{"formula": "H2OSSe2Y2", "sg": "Pm", "xc": "MACE-MPA-0 (machine-learned potential)", "remark": "doubtful: the cell and its end members may not have kept one structure", "energy of mixing ΔE_mix (reference states: YHOSe and YHSSe, both in space group P21/m) [meV/atom]": 83.37}